Crystal  Space group  System  Functional  Surface energy [J/m2]
Si6C3SnGe2  #8  (010)-oriented surface, 10.8 Å film  PET-OMat-S (machine-learned potential)  1.19
InAlBAs3  #156  (11-20)-oriented surface, 7.9 Å film  PBE  0.28
Ag2PdSn  #59  (100)-oriented surface, 9.4 Å film  PBEsol  0.94
PtVSi  #194  (10-10)-oriented surface, 10.9 Å film  MACE-MPA-0 (machine-learned potential)  1.62